Compound, Space group, System, Method, ħω_min of the three I normal modes (frozen host) [meV], Second-lowest of the three local vibrational mode energies of I (host atoms fixed) [meV], Highest of the three localised-mode energies of iodine (frozen host) [meV]
NiSi, "Pnma, no. 62", "I bound to the Ni vacancy, I next to 5 Ni and 4 Si, one Si atom moved from its own site to a site of Ni", r²SCAN, 19, 21, 22